amorphous InGaZnO4, O atom (bonded to 2 Ga and 2 Zn; to 1 In, 1 Ga and 1 Zn without the defect; 3.38 Å from the defect) at interstitial H (charge -1; as a hydroxyl; nearest metals Zn at 2.4 Å, Zn at 2.4 Å, Zn at 2.5 Å, In at 2.7 Å and Ga at 2.8 Å)
functional: LAK on r2SCAN geometries
remark: such values missed their lab check; a learned potential made the glass; metals trap two of the electrons, and in HSE06 such forms are almost never as stable as charge +1; includes a lasting rearrangement of the glass
NQCC C_Q for ¹⁷O: -4.13 MHz